First-principles data

We ran r2SCAN+rVV10 on a Cs2TlMnCl6(110) slab (Fm-3m, #225) (d_slab = 14.9 Å) and found that its average DOS within approximately ±0.2 eV of the Fermi level is 0.161 states/eV per atom, its spin polarization around the Fermi energy is 100 % and its maximum atom-resolved spin moment is 4.226 μB.
When a sheet of TaSiTe (P4/nmm, #129) (3-layer slab) is calculated with r2SCAN+rVV10, the average DOS within approximately ±0.2 eV of the Fermi level is 0.397 states/eV per atom.
When the (0001) surface of Ni2ZnAl2 (P-3m1) (9.7 Å film) is calculated with DFT (PBEsol), the average DOS within approximately ±0.2 eV of the Fermi level is 0.455 states/eV per atom.
When HfNb2Si2 (P4/mbm, #127) is calculated with MS0, the average DOS within approximately ±0.2 eV of the Fermi level is 0.216 states/eV per atom.
We ran HSEsol on Ti3W2Zn (P4/mmm, #123) and found that its average DOS within approximately ±0.2 eV of the Fermi level is 0.922 states/eV per atom.
We ran DFT (PBEsol) on an orthorhombic Cu3Ge(100) slab (d_slab = 10.4 Å) and found that its average DOS within approximately ±0.2 eV of the Fermi level is 0.350 states/eV per atom.
When a Ru4Pt(10-10) slab (P6_3/mmc, #194) (d_slab = 9.4 Å) is calculated with DFT (LDA), the average DOS within approximately ±0.2 eV of the Fermi level is 1.312 states/eV per atom.
When Ca2NiCuSn4 (Amm2, #38) is calculated with r2SCAN+rVV10, the average DOS within approximately ±0.2 eV of the Fermi level is 0.349 states/eV per atom.
We ran DFT (r2SCAN) on a CaMgAuIn(010) slab (Cmc2_1, #36) (d_slab = 10.4 Å) and found that its average DOS within approximately ±0.2 eV of the Fermi level is 0.490 states/eV per atom.
We ran hybrid DFT (HSE06) on a RbAgGaF6(100) slab (C2, #5) (d_slab = 8.6 Å) and found that its average DOS within approximately ±0.2 eV of the Fermi level is 0.537 states/eV per atom.
We ran DFT (PBEsol) on an Y2CoSi2(010) slab (C2/m, #12) (d_slab = 4.1 Å) and found that its average DOS within approximately ±0.2 eV of the Fermi level is 0.861 states/eV per atom, its spin polarization around the Fermi energy is 13.78 % and its maximum atom-resolved spin moment is 0.059 μB.
We ran DFT (r2SCAN) on a BaMgCu(100) slab (P4/nmm, #129) (d_slab = 4.3 Å) and found that its average DOS within approximately ±0.2 eV of the Fermi level is 0.871 states/eV per atom.
We ran DFT (PBEsol) on the (10-10) surface of Au5Al (P-62m) (4.3 Å film) (remark: doubtful) and found that its average DOS within approximately ±0.2 eV of the Fermi level is 0.315 states/eV per atom.
When MgY2Au (P4/mmm, #123) is calculated with DFT (LDA), the average DOS within approximately ±0.2 eV of the Fermi level is 0.916 states/eV per atom and the avg. Fermi velocity vF is 3.104 10⁵ m/s.
When Ba3Sr (Cmcm, #63) is calculated with hybrid DFT (HSE06), the average DOS within approximately ±0.2 eV of the Fermi level is 1.073 states/eV per atom.
We ran DFT (PBEsol) on a (100) film of Ta4Rh5 (film thickness ~8 Å, {110}-oriented with respect to the parent cubic axes, Cu in place of the outermost Rh) and found that its average DOS within approximately ±0.2 eV of the Fermi level is 0.784 states/eV per atom.
When Sc5Pt4Zn (P4/mmm, #123) is calculated with r2SCAN+rVV10, the average DOS within approximately ±0.2 eV of the Fermi level is 0.502 states/eV per atom.
We ran hybrid DFT (HSE06) on HfZrAg (I4mm) and found that its average DOS within approximately ±0.2 eV of the Fermi level is 0.343 states/eV per atom and its avg. Fermi velocity vF is 5.313 10⁵ m/s.
We ran DFT (r2SCAN) on the (001) surface of Mg2Si (Pnma) (12.0 Å film) and found that its average DOS within approximately ±0.2 eV of the Fermi level is 0.153 states/eV per atom.
When an YNiIn(10-10) slab (P-62m, #189) (d_slab = 19.1 Å) is calculated with hybrid DFT (HSE06), the average DOS within approximately ±0.2 eV of the Fermi level is 0.547 states/eV per atom.
When the (11-20) surface of Sc4PtCu2Al (R-3m) (11.5 Å film) is calculated with SG4, the average DOS within approximately ±0.2 eV of the Fermi level is 0.829 states/eV per atom.
We ran DFT (LDA) on a Ti2Ni2Sn(100) slab (P4_2/mnm, #136) (d_slab = 10.1 Å) and found that its average DOS within approximately ±0.2 eV of the Fermi level is 0.809 states/eV per atom.
We ran DFT (PBEsol) on a Ti2Pd3(110) slab (Cmcm, #63) (d_slab = 8.9 Å) and found that its average DOS within approximately ±0.2 eV of the Fermi level is 0.942 states/eV per atom.
We ran BEEF-vdW on a Ti2NbSi6(001) slab (C222, #21) (d_slab = 19.7 Å) and found that its average DOS within approximately ±0.2 eV of the Fermi level is 0.460 states/eV per atom.